Computed values

With r2SCAN, we obtain for the (100) surface plane of TiNbGe₂Si₂ in C2 (film thickness 6.4 Å) (remark: doubtful: it includes the strain energy of another functional's geometry) a surface energy of 1.80 J/m².

With PBE+D3(BJ), we obtain for the (112̄0) surface plane of GaAlAsBi in R3m (film thickness 10.8 Å) a surface energy of 0.56 J/m².

Calculations on the (110) surface plane of double perovskite Ba₂YNbO₆ (film thickness 6.0 Å) with PW91 (remark: doubtful: it includes the strain energy of another functional's geometry) yield a surface energy of 1.28 J/m².

Calculations on the (100) surface plane of TaRe in Cmmm (film thickness 9.4 Å) with PET-OMat-S (machine-learned potential) yield a surface energy of 3.29 J/m².

Calculations on the (010) surface plane of Ni₂GeSi in P2₁/m (film thickness 8.5 Å) with r2SCAN (remark: doubtful: it includes the strain energy of another functional's geometry) yield a surface energy of 1.80 J/m².

With r2SCAN+rVV10, we obtain for the (100) surface plane of HfO₂ in Pca2₁ (film thickness 5.2 Å) (remark: doubtful: it includes the strain energy of another functional's geometry) a surface energy of 1.69 J/m².

With LDA+U, we obtain for the (100) surface plane of ZrTiO₄ in Pmma (film thickness 5.8 Å) (remark: doubtful: it includes the strain energy of another functional's geometry) a surface energy of 1.17 J/m².

With WC, we obtain for the (112̄0) surface plane of BAlNP in R3m (film thickness 9.5 Å) (remark: doubtful: it includes the strain energy of another functional's geometry) a surface energy of 1.61 J/m².

With MACE-MPA-0 (machine-learned potential), we obtain for the (112̄0) surface plane of ZrTaCN in P3m1 (film thickness 7.9 Å) a surface energy of 2.55 J/m².

With PET-MAD-S 1.6 (machine-learned potential), we obtain for the (110) surface of BaSi2 in I41/amd (8.3 Å film) a surface energy of 0.61 J/m².

Calculations on the (112̄0) surface plane of BeZnO₂ in P3m1 (film thickness 4.5 Å) with MACE-MPA-0 (machine-learned potential) yield a surface energy of 0.78 J/m².

Calculations on the (110) surface plane of B2 CoAl (film thickness 10.0 Å) with PBEsol yield a surface energy of 2.41 J/m².

Calculations on the (100) surface plane of TiO₂(B) (film thickness 5.9 Å) with rev-vdW-DF2 (remark: doubtful: it includes the strain energy of another functional's geometry) yield a surface energy of 0.58 J/m². Measurements on TiO2 (rutile, P42/mnm) find a mean surface energy of 2.2 J/m² (surface enthalpy).

Calculations on the (001) surface plane of W₂Re in Fmmm (film thickness 13.3 Å) with SevenNet-l3i5 (machine-learned potential) yield a surface energy of 3.23 J/m².

With PET-OMAD-S (machine-learned potential), we obtain for the (101̄0) surface plane of GaAl₅N₆ in P31m (film thickness 4.7 Å) a surface energy of 2.42 J/m².

Calculations on the (100) surface plane of TiGeSi in Fdd2 (film thickness 3.7 Å) with PBEsol yield a surface energy of 1.86 J/m².

With PBE, we obtain for the (112̄0) surface plane of CdCaAsCl in P6̄m2 (film thickness 7.0 Å) a surface energy of 0.20 J/m².

Calculations on the (112̄0) surface plane of GaAlPSb in R3m (film thickness 4.2 Å) with PBE yield a surface energy of 0.38 J/m².

Calculations on the (110) surface plane of Ta₂VC₃ in I4/mmm (film thickness 6.5 Å) with PET-OMat-S (machine-learned potential) yield a surface energy of 1.21 J/m².

With LDA, we obtain for the (100) surface plane of CoNiSi₂ in Pmn2₁ (film thickness 6.3 Å) (remark: doubtful: it includes the strain energy of another functional's geometry) a surface energy of 2.56 J/m².

With LDA, we obtain for the (100) surface of orthorhombic MgGeN2 in Pna21 (11.0 Å film) (remark: doubtful: it includes the strain energy of another functional's geometry) a surface energy of 1.96 J/m².

Calculations on the (112̄0) surface plane of Al₂CO in P6̄m2 (film thickness 6.9 Å) with PBEsol yield a surface energy of 1.32 J/m².

Calculations on the (100) surface plane of PtNi₃Al₄ in Cmmm (film thickness 14.6 Å) with PBE (remark: doubtful: it includes the strain energy of another functional's geometry) yield a surface energy of 2.17 J/m².

Calculations on the (010) surface plane of PtPdSi₂ in Pmc2₁ (film thickness 12.2 Å) with PBE yield a surface energy of 1.87 J/m².